Computed values

r²SCAN predicts that GdBeB (P$\bar{6}$m2) has a total magnetic moment per atom of 2.45 μB/atom.
r2SCAN+U gives LiMn$_3$O$_4$ (Immm) an E$_{form}$ of -2.05 eV atom⁻¹.
r2SCAN+rVV10 predicts that Tl$_2$GeS$_3$ (P$\bar{1}$) has a calculated E$_{gap}$ of 1.74 eV. Measurements on Tl2GeS3 (P-1) find a band gap of 2.3 eV.
r2SCAN+U gives Pb$_2$VTcO$_6$ (C2/m) a largest local moment of 1.46 μB, a J$_s$ of 0.00 T and a min(E$_{non}$-FM) − E$_{FM}$ of -123 meV per magnetic atom.
PBEsol+U+V (U and V by linear response) gives CoS$_2$O$_7$ (C2) a largest magnetic moment on any atom calculated with PBEsol+U+V of 2.65 μB.
r²SCAN predicts that NiBe9 (R-3m) has a modulus of rigidity (G) of 117 GPa and a modulus of elasticity of 274 GPa.
r²SCAN predicts that NpGa2 (P6/mmm) has a volume of 21.8 A^3/atom.
PBE force theorem, Monte Carlo gives Y$_2$Co$_{15}$Zn$_2$ (R$\bar{3}$m) (transition: Curie) a T$_C$ (magnetic force theorem) of 953 K.